Simulation summary

compound	space group	theory	result
cubic TaNbVW	F-43m	DFT-r2SCAN	ε_2 at 3 eV excluding the intraband (Drude) term 20; ε_2 at 5 eV excluding the intraband (Drude) term 15
Zr6MnCu	I4/mmm	DFT-r2SCAN	ε_2 at 3 eV excluding the intraband (Drude) term 14; ε_2 at 5 eV excluding the intraband (Drude) term 8.8
NbNiSb	Pnma	DFT-r2SCAN	ε_2 at 0.5 eV excluding the intraband (Drude) term 71; ε_2 at 0.75 eV excluding the intraband (Drude) term 49; ε_2 at 1 eV excluding the intraband (Drude) term 38; ε_2 at 1.25 eV excluding the intraband (Drude) term 28; ε_2 at 1.5 eV excluding the intraband (Drude) term 27; ε_2 at 2 eV excluding the intraband (Drude) term 19
monoclinic V2Mo	C2/m	DFT-r2SCAN	ε_2 at 3 eV excluding the intraband (Drude) term 22; ε_2 at 5 eV excluding the intraband (Drude) term 13
orthorhombic Sc6RuRh5	Cmmm	DFT-r2SCAN	ε_2 at 3 eV excluding the intraband (Drude) term 7.8; ε_2 at 5 eV excluding the intraband (Drude) term 14
Nb2BAs	P63/mmc	DFT-r2SCAN	ε_2 at 0.5 eV excluding the intraband (Drude) term 45; ε_2 at 0.75 eV excluding the intraband (Drude) term 43; ε_2 at 1 eV excluding the intraband (Drude) term 38; ε_2 at 1.25 eV excluding the intraband (Drude) term 33; ε_2 at 1.5 eV excluding the intraband (Drude) term 26; ε_2 at 2 eV excluding the intraband (Drude) term 15
Sr2Cu4AlGe3	P-4m2	DFT-r2SCAN	ε_2 at 3 eV excluding the intraband (Drude) term 8.7; ε_2 at 5 eV excluding the intraband (Drude) term 7.3
CuPtAsS2	Cmc21	DFT-r2SCAN	ε_2 at 3 eV excluding the intraband (Drude) term 10; ε_2 at 5 eV excluding the intraband (Drude) term 7.5
orthorhombic Y6Cu2Ag	Immm	DFT-r2SCAN	ε_2 at 0.5 eV excluding the intraband (Drude) term 73; ε_2 at 0.75 eV excluding the intraband (Drude) term 47; ε_2 at 1 eV excluding the intraband (Drude) term 34; ε_2 at 1.25 eV excluding the intraband (Drude) term 31; ε_2 at 1.5 eV excluding the intraband (Drude) term 25; ε_2 at 2 eV excluding the intraband (Drude) term 15
tetragonal Y2Ir3CuGe4	P-4m2	DFT-r2SCAN	ε_2 at 0.5 eV excluding the intraband (Drude) term 61; ε_2 at 0.75 eV excluding the intraband (Drude) term 65; ε_2 at 1 eV excluding the intraband (Drude) term 42; ε_2 at 1.25 eV excluding the intraband (Drude) term 30; ε_2 at 1.5 eV excluding the intraband (Drude) term 25; ε_2 at 2 eV excluding the intraband (Drude) term 10
orthorhombic Y2Cu	Pnma	DFT-r2SCAN	ε_2 at 0.5 eV excluding the intraband (Drude) term 49; ε_2 at 0.75 eV excluding the intraband (Drude) term 30; ε_2 at 1 eV excluding the intraband (Drude) term 31; ε_2 at 1.25 eV excluding the intraband (Drude) term 25; ε_2 at 1.5 eV excluding the intraband (Drude) term 23; ε_2 at 2 eV excluding the intraband (Drude) term 16
orthorhombic Y2Ag2Al	Immm	DFT-r2SCAN	ε_2 at 0.5 eV excluding the intraband (Drude) term 65; ε_2 at 0.75 eV excluding the intraband (Drude) term 41; ε_2 at 1 eV excluding the intraband (Drude) term 43; ε_2 at 1.25 eV excluding the intraband (Drude) term 35; ε_2 at 1.5 eV excluding the intraband (Drude) term 24; ε_2 at 2 eV excluding the intraband (Drude) term 11
Ti2Fe2Ir2InGa	P-4m2	DFT-r2SCAN	ε_2 at 3 eV excluding the intraband (Drude) term 21; ε_2 at 5 eV excluding the intraband (Drude) term 12
rocksalt praseodymium bismuthide	-	r2SCAN+rVV10	ε_2 at 0.5 eV excluding the intraband (Drude) term 4.3; ε_2 at 0.75 eV excluding the intraband (Drude) term 13; ε_2 at 1 eV excluding the intraband (Drude) term 17; ε_2 at 1.25 eV excluding the intraband (Drude) term 14; ε_2 at 1.5 eV excluding the intraband (Drude) term 13; ε_2 at 2 eV excluding the intraband (Drude) term 12
MgMoRu2	P4/mmm	DFT-r2SCAN	ε_2 at 0.5 eV excluding the intraband (Drude) term 45; ε_2 at 0.75 eV excluding the intraband (Drude) term 23; ε_2 at 1 eV excluding the intraband (Drude) term 28; ε_2 at 1.25 eV excluding the intraband (Drude) term 39; ε_2 at 1.5 eV excluding the intraband (Drude) term 33; ε_2 at 2 eV excluding the intraband (Drude) term 35
SrAgGe	P-6m2	DFT-r2SCAN	ε_2 at 3 eV excluding the intraband (Drude) term 6.3; ε_2 at 5 eV excluding the intraband (Drude) term 5.0